Relaxed structures from a DFT study of an As vacancy near the interface of HfO2 on Ga-terminated GaAs(001)

They can include metastable forms and reference structures, such as a clean host or a free molecule. Learned potentials proposed many of the starting structures, and made any amorphous part.

A periodic cell (As79Ga96H4Hf76O174, charge -1), relaxed in HSE06:
429
Lattice="11.3358 11.3358 0 -11.3358 11.3358 0 0.2078 -0.655 27.7449" pbc="T T T"
Ga -5.823 8.322 0.239
Ga -7.966 10.878 0.236
Ga -3.033 11.702 0.239
Ga 5.509 8.299 0.262
Ga 3.362 10.811 0.254
Ga 8.305 11.702 0.255
Ga -0.268 3.055 0.393
Ga -0.265 14.389 0.375
Ga 2.51 5.52 0.477
Ga -5.422 14.029 0.459
Ga 5.913 14.021 0.452
Ga 2.506 16.904 0.461
Ga 0.418 8.135 0.601
Ga 0.411 19.546 0.594
Ga -2.624 5.575 0.799
Ga -2.639 16.918 0.781
As -4.137 9.775 1.532
As 7.192 9.773 1.547
As -6.994 12.634 1.691
As 4.34 12.607 1.665
As -1.368 12.688 1.739
As -1.402 1.388 1.777
As 4.216 6.85 1.778
As -9.682 9.9 1.814
As 4.192 18.248 1.75
As 1.348 4.056 1.933
As 1.717 9.724 1.857
As 1.349 15.415 1.901
As -4.186 4.159 1.954
As -4.162 15.483 1.96
As -1.199 18.39 2.011
As -1.175 7.015 2.058
Ga -5.524 11.177 3.076
Ga 0.147 11.209 3.088
Ga 5.782 11.152 3.087
Ga 0.15 0.049 3.222
Ga -5.665 5.615 3.215
Ga -2.739 8.522 3.168
Ga 8.61 8.546 3.183
Ga -8.425 13.989 3.24
Ga 2.919 13.994 3.159
Ga -2.764 2.714 3.316
Ga -8.43 8.384 3.253
Ga -2.702 14.045 3.281
Ga -5.621 16.93 3.262
Ga 2.912 8.185 3.394
Ga 0.113 16.905 3.402
Ga 0.132 5.532 3.478
As -4.232 7.085 4.548
As -1.246 9.827 4.592
As 4.365 9.765 4.592
As -7.005 9.868 4.576
As 10.052 9.916 4.606
As -4.106 12.558 4.579
As 1.507 12.604 4.585
As 7.124 12.589 4.607
As -6.984 15.436 4.633
As 4.297 15.469 4.596
As -4.136 18.379 4.581
As -1.414 4.157 4.742
As -1.335 15.47 4.717
As 1.542 18.34 4.731
As 1.405 1.53 4.81
As 1.636 6.722 4.969
Ga -2.872 5.643 5.999
Ga 0.11 8.324 6.042
Ga 5.783 8.399 6.038
Ga -5.615 8.464 6.017
Ga -2.674 11.212 6.032
Ga 2.917 11.167 6.013
Ga -8.443 11.308 5.996
Ga 8.608 11.28 6.042
Ga -5.5 14.011 5.965
Ga 0.122 14.03 6.045
Ga 5.738 14.059 6.014
Ga -2.771 16.93 6.055
Ga 2.949 16.892 6.085
Ga 0.091 19.802 6.059
Ga -0.022 3.197 6.532
Ga 3.047 5.105 6.511
As -1.399 6.974 7.414
As -4.156 9.835 7.417
As 7.19 9.835 7.436
As 4.328 12.622 7.405
As -6.953 12.674 7.386
As -1.331 18.355 7.435
As -1.359 1.362 7.503
As -4.207 4.155 7.465
As -6.982 7.014 7.467
As 4.414 6.952 7.479
As 1.507 9.767 7.472
As -9.828 9.881 7.474
As -1.291 12.636 7.476
As -4.158 15.485 7.468
As 1.521 15.459 7.45
Ga 3.063 3.155 8.421
Ga -0.02 5.171 8.43
Ga -2.789 8.393 8.835
Ga 5.727 11.211 8.842
Ga -5.558 11.277 8.83
Ga 2.961 14.051 8.838
Ga 0.089 16.904 8.815
Ga 0.116 0.007 8.907
Ga -2.811 2.704 8.936
Ga -5.596 5.588 8.9
Ga 5.84 5.63 8.947
Ga 2.908 8.292 8.879
Ga -8.419 8.433 8.877
Ga 8.613 8.452 8.851
Ga 0.097 11.198 8.898
Ga -2.704 14.076 8.879
As 1.656 1.591 10.021
As 1.415 6.678 10.021
As 1.5 18.277 10.244
As -1.366 4.177 10.264
As 4.39 4.165 10.257
As -4.188 7.038 10.307
As 7.25 7.068 10.332
As -1.396 9.782 10.26
As 4.337 9.782 10.266
As -6.97 9.88 10.257
As 9.975 9.883 10.269
As -4.128 12.637 10.283
As 1.572 12.647 10.256
As 7.1 12.608 10.313
As -1.29 15.522 10.293
As 4.317 15.484 10.292
Ga 0.014 8.173 11.44
Ga 0.214 2.814 11.561
Ga 2.875 5.499 11.647
Ga -8.377 11.424 11.552
Ga 0.218 14.122 11.636
Ga 0.032 19.707 11.571
Ga -2.755 5.617 11.689
Ga -5.585 8.488 11.734
Ga 5.775 8.454 11.743
Ga 2.958 11.223 11.69
Ga -5.531 14.088 11.667
Ga 5.732 14.068 11.708
Ga 2.883 16.869 11.727
Ga -2.689 16.968 11.716
Ga -2.826 11.156 11.764
Ga 8.484 11.18 11.771
As 1.479 9.599 12.773
As -9.795 9.805 12.794
As -1.228 1.364 12.863
As -1.216 12.657 12.901
As -7.008 7.013 13.037
As 4.318 6.97 12.996
As -4.177 4.216 13.111
As -1.37 6.994 13.148
As -6.948 12.743 13.134
As -4.133 15.57 13.11
As 1.519 4.117 13.222
As 4.345 12.689 13.18
As -1.345 18.388 13.167
As -4.272 9.81 13.332
As 7.061 9.809 13.341
As 1.519 15.464 13.258
Ga -0.151 10.817 14.039
Ga 11.17 10.901 14.05
Ga -2.72 2.643 14.238
Ga -2.709 13.971 14.24
Ga -8.553 8.348 14.349
Ga 2.785 8.272 14.346
Ga 5.573 5.494 14.463
Ga 0.283 5.828 14.497
Ga 5.571 16.838 14.476
Ga 0.287 17.206 14.501
Ga 3.267 3.006 14.622
Ga 3.262 14.337 14.647
Ga -2.638 8.492 14.682
Ga 8.7 8.515 14.697
Ga -5.325 11.685 14.657
Ga 6.014 11.677 14.671
O -1.522 9.943 14.944
O 9.825 9.966 14.943
O -3.742 12.622 14.902
O 7.602 12.613 14.903
O 1.655 6.965 15.078
O 1.649 18.365 15.063
O 4.296 4.401 15.305
O 4.288 15.743 15.309
H -7.98 9.299 15.434
H 3.351 9.271 15.391
O -10.776 11.225 15.725
O 0.58 11.188 15.707
O -2.285 2.978 16.041
O -2.28 14.314 16.042
O -8.218 13.368 16.142
O -5.392 6.095 16.189
O 5.938 6.107 16.174
O 3.122 13.379 16.177
O -0.25 5.444 16.26
O -0.229 16.791 16.26
O -3.104 7.798 16.37
O 8.229 7.813 16.378
O -0.409 8.127 16.494
O -5.511 12.186 16.462
O 5.828 12.19 16.47
O -0.419 19.472 16.497
O -5.828 9.113 16.842
O 5.503 9.119 16.844
Hf -0.854 10.189 16.938
Hf 10.482 10.199 16.943
Hf -9.675 12.271 17.01
Hf 1.656 12.257 17.006
Hf -3.505 12.799 17.003
Hf 7.83 12.8 17.008
O 0.78 2.785 17.135
Hf 1.435 7.03 17.135
O 0.772 14.11 17.129
Hf 1.432 18.369 17.13
O 3.495 7.277 17.18
O -8.014 11.127 17.17
O 3.322 11.124 17.16
O -2.569 11.156 17.191
O 8.764 11.156 17.198
O 3.493 18.607 17.181
Hf -0.926 3.832 17.282
Hf 4.236 5.261 17.253
Hf -0.921 15.176 17.276
Hf 4.236 16.596 17.262
Hf -4.927 7.569 17.504
Hf 6.405 7.573 17.5
O 2.212 5.154 17.631
O 2.209 16.486 17.626
O 1.714 8.991 17.801
O 1.713 20.327 17.797
Hf -1.594 7.33 17.88
Hf -7.527 9.335 17.88
Hf 3.809 9.339 17.889
Hf -6.782 12.716 17.944
Hf 4.549 12.716 17.949
Hf -1.597 18.678 17.889
O 0.041 0.298 18.181
O 0.04 11.626 18.172
O -2.065 5.314 18.31
O -7.26 14.811 18.252
O 4.077 14.813 18.267
O -2.062 16.656 18.305
O -2.176 2.341 18.569
O -4.786 13.295 18.627
O 6.546 13.293 18.634
O -2.173 13.678 18.567
O -5.981 6.057 18.72
O 5.354 6.055 18.715
O -1.029 9.162 18.73
O -1.028 20.504 18.737
Hf 1.992 3.557 18.846
Hf 1.992 14.888 18.842
O 0.217 6.948 18.858
O -3.408 7.792 18.908
O 7.921 7.797 18.911
O -8.849 12.873 18.948
O 2.482 12.868 18.944
O 0.219 18.289 18.855
O -0.071 3.851 19.194
O 4.902 11.147 19.17
O -6.425 11.156 19.173
O -0.071 15.189 19.188
O -6.31 8.442 19.366
O 5.028 8.44 19.371
Hf 0.88 8.956 19.667
Hf 0.884 20.293 19.667
Hf -0.74 1.137 19.846
Hf -0.739 12.476 19.838
O 2.54 7.314 20.075
O -8.618 10.064 20.06
O 2.715 10.061 20.066
O 2.541 18.65 20.077
Hf -1.713 4.698 20.196
Hf -1.714 16.037 20.191
Hf -3.673 13.454 20.29
Hf 7.66 13.452 20.295
O -2.493 11.789 20.429
O 8.838 11.787 20.433
Hf -6.817 6.743 20.543
Hf 4.518 6.741 20.54
O 2.284 4.581 20.587
O 2.281 15.912 20.586
O 0.223 10.74 20.672
O 0.222 22.075 20.671
O -3.622 4.106 20.847
Hf -6.465 9.976 20.8
Hf 4.866 9.975 20.806
O -3.622 15.443 20.843
Hf -3.412 8.037 20.852
Hf 7.918 8.04 20.854
O 0.795 1.866 21.06
O -1.601 2.746 21.085
O -2.075 6.523 21.116
O 0.794 13.202 21.056
O -1.6 14.085 21.08
O -2.079 17.862 21.111
Hf -9.046 11.75 21.162
Hf 2.282 11.743 21.172
O 5.032 4.744 21.319
O -4.557 9.688 21.277
O 6.773 9.689 21.289
O 5.03 16.08 21.318
O -4.886 6.786 21.357
O 6.446 6.786 21.358
O -0.187 5.081 21.547
Hf 1.447 6.382 21.503
O 0.453 8.172 21.523
O -0.189 16.422 21.542
Hf 1.448 17.719 21.504
O 0.453 19.509 21.522
O -2.087 9.379 21.636
O 9.244 9.383 21.634
O -7.853 13.504 21.733
O 3.473 13.498 21.746
O -4.587 12.492 21.794
O 6.748 12.493 21.802
O -6.943 8.33 21.965
O 4.386 8.33 21.967
O -7.188 11.253 22.145
Hf 3.394 4.055 22.244
O 4.146 11.251 22.153
Hf 3.393 15.389 22.243
Hf -3.263 10.951 22.263
Hf 8.07 10.952 22.27
Hf -4.658 4.951 22.439
O 3.224 6.206 22.444
Hf -0.07 14.466 22.447
Hf -4.657 16.286 22.438
O 3.224 17.542 22.443
Hf -0.072 3.125 22.454
Hf -0.27 9.841 22.636
Hf -0.273 21.183 22.632
O -9.723 10.734 22.768
O 1.614 10.73 22.78
Hf -1.304 6.304 23.105
Hf -1.306 17.646 23.101
O 1.634 3.879 23.234
O -1.444 11.497 23.179
O 9.888 11.501 23.179
O 1.632 15.226 23.234
O -3.363 6.253 23.352
Hf -6.633 12.789 23.407
Hf 4.692 12.783 23.421
O -3.363 17.589 23.35
O 0.68 6.424 23.537
O -1.424 15.578 23.55
O 0.677 17.766 23.537
O -1.428 4.239 23.552
O -4.981 14.368 23.584
O 6.346 14.373 23.591
O -1.232 19.655 23.744
O -1.228 8.316 23.751
Hf -7.191 7.635 23.861
Hf 4.138 7.636 23.862
O 0.326 1.97 24.033
O 0.328 13.311 24.024
O -5.769 5.623 24.064
O 5.575 5.614 24.071
O -3.729 10.272 24.063
O 7.618 10.261 24.074
O 3.901 3.399 24.21
O 3.894 14.733 24.213
O -6.996 9.766 24.431
O 4.337 9.763 24.45
O -8.361 12.434 24.511
O 2.974 12.427 24.537
O -5.32 7.987 24.597
O 6.014 7.982 24.588
O 2.288 8.288 24.555
O 2.292 19.629 24.552
Hf -8.93 10.377 24.722
Hf 2.402 10.37 24.745
O 0.162 10.219 24.798
O 0.159 21.559 24.79
O -5.457 12.049 24.869
O 5.885 12.043 24.869
Hf 1.913 2.911 25.093
Hf -0.787 12.043 25.145
Hf 1.908 14.258 25.093
Hf -0.786 0.707 25.156
O 3.341 6.122 25.234
O 3.341 17.466 25.239
O -2.205 2.154 25.308
O -1.711 6.273 25.294
Hf -3.944 6.525 25.301
Hf 6.157 9.84 25.305
Hf -5.187 9.855 25.297
O -2.202 13.49 25.308
Hf -4.215 13.684 25.348
Hf 7.119 13.684 25.346
O -1.717 17.614 25.293
Hf -3.951 17.855 25.301
Hf 1.393 6.553 25.433
Hf 1.392 17.906 25.431
O -3.577 4.39 25.534
O -3.576 15.722 25.527
Hf -1.49 4.238 25.581
O 0.608 4.561 25.585
Hf -1.489 15.58 25.576
O 0.609 15.908 25.591
Hf -1.446 20.126 25.641
Hf 4.74 4.692 25.705
Hf -1.429 8.782 25.651
Hf 4.744 16.032 25.702
O -3.342 8.344 26.117
O 7.978 8.347 26.118
O 0.507 1.791 26.469
O -1.777 10.67 26.464
O 9.562 10.67 26.48
O 0.516 13.131 26.455
O 0.086 7.899 26.584
O -8.849 10.618 26.634
O 0.077 19.258 26.568
O 3.085 3.867 26.665
O -5.479 6.229 26.711
O 5.849 6.225 26.716
O 2.463 10.563 26.668
O -5.607 14.405 26.661
O 5.722 14.4 26.657
O 3.083 15.227 26.666
O 5.08 9.241 27.198
O -6.255 9.272 27.188
O -4.026 12.278 27.23
O 7.316 12.274 27.233
H -3.068 5.924 27.52
O 1.776 6.281 27.526
H -3.098 17.247 27.494
O 1.767 17.673 27.534
O -1.3 3.728 27.584
O -1.301 15.065 27.581

A periodic cell (As79Ga96H4Hf76O174, charge -2, net moment 1 μB), relaxed in HSE06:
429
Lattice="11.3358 11.3358 0 -11.3358 11.3358 0 0.2078 -0.655 27.7449" pbc="T T T"
Ga -5.806 8.308 0.243
Ga 3.365 10.832 0.246
Ga -7.954 10.853 0.221
Ga -3.027 11.689 0.24
Ga 5.506 8.305 0.258
Ga 8.308 11.7 0.251
Ga -0.256 3.043 0.392
Ga -5.414 14.008 0.447
Ga -0.266 14.376 0.376
Ga 2.517 5.522 0.478
Ga 5.948 14.029 0.474
Ga 2.527 16.865 0.46
Ga 0.419 8.126 0.61
Ga 0.416 19.476 0.577
Ga -2.606 5.563 0.815
Ga -2.643 16.899 0.772
As -4.118 9.755 1.536
As 7.193 9.77 1.54
As -6.975 12.606 1.671
As 4.353 12.619 1.662
As 4.233 18.198 1.747
As -1.392 1.367 1.764
As 4.211 6.868 1.77
As -9.647 9.798 1.754
As 1.704 9.756 1.832
As -1.385 12.694 1.75
As 1.36 4.048 1.925
As 1.35 15.398 1.903
As -4.175 15.478 1.947
As -4.117 4.125 2.004
As -1.209 18.368 2.007
As -1.154 6.989 2.082
Ga -11.193 11.236 3.078
Ga -5.511 11.157 3.076
Ga 0.138 11.223 3.096
Ga 5.8 11.17 3.083
Ga -5.609 5.591 3.238
Ga -2.719 8.501 3.184
Ga 8.588 8.517 3.183
Ga -8.402 13.973 3.2
Ga 2.929 13.994 3.167
Ga -5.647 16.915 3.25
Ga 2.93 19.658 3.243
Ga -2.734 14.045 3.293
Ga -2.652 2.714 3.394
Ga 2.912 8.24 3.364
Ga 0.103 16.886 3.403
Ga 0.156 5.5 3.509
As -4.138 7.018 4.592
As 7.165 7.032 4.577
As -6.95 9.781 4.553
As 4.371 9.796 4.583
As -1.264 9.854 4.601
As -9.863 12.602 4.585
As -4.158 12.579 4.596
As 1.504 12.616 4.591
As 7.158 12.587 4.607
As -7.041 15.471 4.625
As 4.317 15.462 4.603
As -1.293 21.216 4.579
As -1.36 15.47 4.722
As 1.54 18.316 4.728
As -1.215 4.046 4.888
As 1.628 6.814 4.921
Ga -5.555 8.416 6.023
Ga 5.768 8.417 6.041
Ga -8.384 11.212 5.961
Ga -2.712 11.235 6.036
Ga 2.925 11.19 6.017
Ga 8.596 11.231 6.043
Ga -5.596 14.027 5.98
Ga 0.106 14.037 6.05
Ga 5.768 14.055 6.015
Ga -2.738 5.569 6.053
Ga 0.107 8.372 6.051
Ga -2.812 16.923 6.063
Ga 2.958 16.884 6.088
Ga 0.082 19.784 6.052
Ga 0.323 2.647 6.375
Ga 2.993 5.298 6.481
As 7.178 9.821 7.439
As -4.204 9.885 7.434
As 4.344 12.638 7.41
As -7.147 12.775 7.373
As -1.354 18.346 7.428
As -1.371 1.27 7.49
As -4.179 4.154 7.471
As -6.973 7.008 7.468
As -1.347 7.003 7.46
As 4.418 7.023 7.507
As 1.506 9.812 7.483
As -9.843 9.865 7.464
As -1.321 12.658 7.479
As -4.224 15.496 7.467
As 1.515 15.463 7.451
Ga 2.324 3.223 7.876
Ga 0.167 5.458 8.711
Ga -2.795 8.441 8.832
Ga -5.679 11.367 8.793
Ga 2.969 14.068 8.837
Ga 0.069 16.904 8.813
Ga -2.73 2.734 8.898
Ga -5.575 5.597 8.9
Ga -8.43 8.431 8.868
Ga 2.937 8.385 8.905
Ga 8.573 8.416 8.86
Ga 0.083 11.237 8.902
Ga 5.763 11.247 8.85
Ga -2.76 14.094 8.872
Ga 0.085 -0.041 8.953
Ga 5.724 5.578 8.989
As 1.617 1.575 10.004
As 4.164 4.078 10.103
As 1.495 6.89 10.227
As -7 9.897 10.248
As 1.491 18.271 10.241
As -1.313 4.209 10.269
As 7.193 7.038 10.326
As -4.177 7.058 10.305
As -1.416 9.838 10.274
As 4.367 9.849 10.294
As 9.94 9.832 10.287
As 7.16 12.649 10.298
As -4.214 12.683 10.268
As 1.568 12.678 10.259
As -1.324 15.532 10.286
As 4.332 15.496 10.291
Ga 0.003 8.309 11.54
Ga -8.42 11.437 11.545
Ga 0.225 2.797 11.57
Ga 0.198 14.148 11.63
Ga -5.662 14.179 11.589
Ga 0.017 19.684 11.583
Ga 2.945 5.491 11.671
Ga -2.734 5.637 11.682
Ga -5.595 8.51 11.716
Ga -2.886 11.208 11.737
Ga 2.967 11.278 11.701
Ga 5.768 14.09 11.695
Ga 2.884 16.875 11.723
Ga -2.726 16.972 11.718
Ga 5.775 8.465 11.752
Ga 8.489 11.187 11.774
As 1.49 9.706 12.845
As -9.816 9.799 12.795
As -1.235 1.375 12.878
As -1.264 12.699 12.883
As -7.012 7.03 13.03
As 4.327 7.003 13.036
As -4.164 4.246 13.113
As -6.975 12.768 13.118
As -4.19 15.575 13.086
As 1.517 4.135 13.228
As -1.379 7.029 13.164
As 4.372 12.728 13.175
As -1.365 18.373 13.178
As -4.293 9.836 13.324
As 7.061 9.823 13.345
As 1.515 15.471 13.256
Ga -0.191 10.892 14.051
Ga 11.159 10.904 14.052
Ga -2.723 2.659 14.242
Ga -2.753 14.006 14.232
Ga -8.569 8.354 14.343
Ga 2.782 8.303 14.368
Ga 5.574 5.511 14.476
Ga 0.281 5.844 14.492
Ga 5.568 16.855 14.47
Ga 0.278 17.204 14.506
Ga 3.255 3.02 14.627
Ga -5.346 11.722 14.634
Ga 3.265 14.348 14.643
Ga -2.658 8.52 14.68
Ga 8.692 8.519 14.698
Ga 6.015 11.687 14.671
O -3.747 12.628 14.901
O 7.592 12.637 14.914
O -1.535 9.967 14.95
O 9.817 9.968 14.953
O 1.645 6.99 15.081
O 1.643 18.362 15.066
O 4.292 4.414 15.315
O 4.286 15.758 15.307
H -7.997 9.294 15.44
H 3.336 9.276 15.447
O -10.783 11.229 15.728
O 0.542 11.235 15.723
O -2.302 14.335 16.04
O -2.29 2.994 16.05
O -5.394 6.109 16.186
O 5.949 6.1 16.195
O -8.223 13.386 16.159
O 3.117 13.387 16.173
O -0.25 5.465 16.266
O -0.238 16.799 16.27
O -3.111 7.822 16.375
O 8.229 7.819 16.386
O -0.415 8.146 16.498
O -5.525 12.209 16.451
O 5.824 12.192 16.476
O -0.417 19.479 16.502
O -5.831 9.124 16.84
O 5.506 9.119 16.841
Hf -0.867 10.203 16.942
Hf 10.476 10.205 16.944
Hf -9.682 12.278 17.008
Hf 1.651 12.271 17.01
Hf -3.518 12.81 16.997
Hf 7.825 12.812 17.012
O 0.771 2.791 17.138
Hf 1.43 7.034 17.134
O 0.765 14.121 17.128
Hf 1.432 18.377 17.129
O 3.493 7.274 17.183
O -8.022 11.135 17.164
O 3.314 11.132 17.165
O -2.581 11.17 17.203
O 8.76 11.169 17.205
O 3.493 18.615 17.183
Hf -0.928 3.849 17.28
Hf 4.234 5.264 17.258
Hf -0.933 15.18 17.276
Hf 4.235 16.606 17.257
Hf -4.93 7.581 17.502
Hf 6.406 7.575 17.508
O 2.207 5.157 17.633
O 2.208 16.495 17.622
O 1.713 8.992 17.803
O 1.712 20.333 17.799
Hf -1.598 7.341 17.878
Hf -7.529 9.346 17.876
Hf 3.807 9.34 17.874
Hf -6.791 12.725 17.939
Hf 4.545 12.723 17.949
Hf -1.596 18.68 17.888
O 0.038 0.303 18.184
O 0.04 11.63 18.184
O -2.069 5.324 18.312
O -7.263 14.816 18.264
O 4.075 14.821 18.262
O -2.066 16.66 18.31
O -2.182 2.351 18.579
O -4.794 13.298 18.627
O 6.541 13.303 18.639
O -2.18 13.687 18.569
O -5.98 6.06 18.72
O 5.353 6.057 18.724
O -1.036 9.17 18.735
O -1.032 20.508 18.739
Hf 1.989 3.56 18.846
Hf 1.989 14.898 18.836
O 0.212 6.956 18.859
O -3.412 7.797 18.911
O 7.922 7.797 18.918
O -8.855 12.875 18.95
O 2.479 12.879 18.945
O 0.219 18.295 18.859
O -0.074 3.86 19.195
O -6.432 11.152 19.162
O 4.9 11.155 19.171
O -0.074 15.193 19.188
O -6.31 8.445 19.363
O 5.022 8.443 19.366
Hf 0.876 8.959 19.665
Hf 0.879 20.298 19.665
Hf -0.745 1.142 19.847
Hf -0.742 12.476 19.844
O 2.539 7.314 20.078
O -8.622 10.066 20.06
O 2.711 10.065 20.067
O 2.543 18.651 20.074
Hf -1.714 4.701 20.195
Hf -1.715 16.036 20.192
Hf -3.678 13.455 20.286
Hf 7.657 13.457 20.296
O -2.499 11.79 20.428
O 8.833 11.791 20.437
Hf -6.816 6.745 20.538
Hf 4.517 6.743 20.541
O 2.28 4.583 20.589
O 2.281 15.915 20.581
O 0.218 10.741 20.676
O 0.216 22.079 20.672
O -3.623 4.108 20.845
Hf -6.467 9.978 20.794
Hf 4.864 9.976 20.8
O -3.624 15.442 20.842
Hf -3.413 8.038 20.854
Hf 7.919 8.039 20.86
O 0.792 1.87 21.058
O -1.603 2.75 21.09
O -2.075 6.526 21.116
O 0.793 13.201 21.058
O -1.601 14.084 21.083
O -2.077 17.861 21.114
Hf 2.284 11.746 21.17
Hf -9.049 11.753 21.159
O 5.032 4.745 21.32
O -4.56 9.689 21.278
O 6.772 9.692 21.282
O 5.033 16.079 21.316
O -4.888 6.787 21.359
O 6.445 6.788 21.361
O -0.188 5.084 21.549
Hf 1.448 6.384 21.505
O 0.452 8.173 21.523
O -0.187 16.42 21.541
Hf 1.448 17.721 21.498
O 0.454 19.512 21.521
O -2.09 9.381 21.636
O 9.243 9.384 21.637
O -7.854 13.505 21.729
O 3.482 13.499 21.733
O -4.594 12.49 21.792
O 6.74 12.496 21.807
O -6.945 8.332 21.96
O 4.388 8.331 21.967
O -7.191 11.254 22.14
O 4.147 11.251 22.149
Hf 3.394 4.055 22.243
Hf 3.394 15.388 22.235
Hf -3.264 10.952 22.262
Hf 8.068 10.953 22.27
Hf -4.657 4.951 22.438
O 3.225 6.207 22.445
Hf -0.069 14.463 22.449
Hf -4.656 16.286 22.44
O 3.225 17.541 22.439
Hf -0.072 3.127 22.456
Hf -0.271 9.841 22.635
Hf -0.273 21.183 22.632
O -9.724 10.735 22.765
O 1.614 10.73 22.776
Hf -1.301 6.304 23.105
Hf -1.305 17.641 23.101
O 1.636 3.88 23.235
O -1.443 11.497 23.175
O 9.887 11.498 23.183
O 1.638 15.217 23.23
O -3.359 6.249 23.347
O -3.363 17.591 23.349
Hf -6.63 12.789 23.4
Hf 4.709 12.788 23.407
O 0.682 6.427 23.539
O -1.427 15.573 23.545
O 0.681 17.761 23.53
O -1.423 4.24 23.557
O -4.979 14.368 23.578
O 6.358 14.375 23.596
O -1.23 8.315 23.748
O -1.23 19.652 23.743
Hf -7.185 7.632 23.856
Hf 4.144 7.633 23.863
O 0.329 1.967 24.028
O 0.33 13.304 24.022
O -5.764 5.622 24.061
O 5.576 5.615 24.069
O -3.719 10.273 24.064
O 7.609 10.264 24.07
O 3.905 3.397 24.206
O 3.905 14.731 24.202
O -6.99 9.761 24.427
O 4.342 9.764 24.44
O -8.357 12.433 24.504
O 2.981 12.428 24.519
O 2.301 19.622 24.549
O -5.309 7.986 24.582
O 6.016 7.981 24.598
O 2.296 8.287 24.559
Hf -8.923 10.372 24.715
Hf 2.408 10.371 24.734
O 0.165 10.214 24.793
O 0.165 21.554 24.789
O -5.455 12.045 24.859
O 5.884 12.049 24.87
Hf 1.917 2.907 25.092
Hf -0.784 12.036 25.146
Hf 1.917 14.244 25.086
Hf -0.781 0.704 25.157
O 3.345 6.12 25.234
O 3.352 17.456 25.234
O -2.198 2.153 25.312
O -1.71 6.276 25.295
Hf -3.94 6.525 25.296
Hf -5.18 9.85 25.295
Hf 6.152 9.845 25.305
O -2.199 13.484 25.302
Hf -4.212 13.679 25.34
O -1.71 17.604 25.287
Hf -3.945 17.853 25.304
Hf 1.398 6.551 25.436
Hf 7.125 13.682 25.357
Hf 1.402 17.887 25.422
O -3.571 4.39 25.531
O -3.574 15.715 25.518
Hf -1.487 4.24 25.587
O 0.611 4.561 25.584
Hf -1.485 15.571 25.573
O 0.611 15.892 25.577
Hf -1.431 20.117 25.643
Hf 4.746 4.689 25.706
Hf -1.425 8.775 25.651
Hf 4.754 16.024 25.698
O -3.342 8.343 26.113
O 7.995 8.339 26.115
O 0.518 1.785 26.463
O -1.766 10.662 26.466
O 9.568 10.664 26.474
O 0.518 13.119 26.454
O 0.086 7.892 26.589
O -8.838 10.617 26.624
O 0.091 19.23 26.555
O 3.09 3.866 26.662
O -5.47 6.226 26.702
O 5.854 6.221 26.713
O 2.475 10.588 26.651
O -5.603 14.395 26.653
O 5.745 14.411 26.678
O 3.096 15.201 26.653
O 5.078 9.25 27.19
O -6.242 9.252 27.178
O -4.017 12.26 27.214
O 7.32 12.273 27.226
H -3.062 5.901 27.533
O 1.778 6.279 27.525
H -3.086 17.23 27.475
O 1.772 17.613 27.514
O -1.287 3.718 27.584
O -1.297 15.052 27.574
